compound & space group & theory & net magnetic moment μ [μB/atom] \\
\hline
Ba$_{2}$BiPtO$_{6}$ & #225 & r2SCAN & 0.06 \\
CuNi$_{4}$O$_{5}$ & #12 & r2SCAN & 0.00 \\
Na2ZrBr6 & P-31m & r²SCAN+rVV10 & 0.00 \\
Nb$_{2}$Pt$_{3}$InSn$_{2}$ & #44 & r2SCAN & 0.00 \\
Ti$_{3}$NbSb$_{2}$ & #115 & PBEsol & 0.00 \\
Rb$_{2}$Hf$_{3}$O$_{7}$ & #10 & r²SCAN+rVV10 & 0.00 \\
AlSF & #187 & PBE & 0.00 \\
KInI2 & P4/mmm & rev-vdW-DF2 & 0.00 \\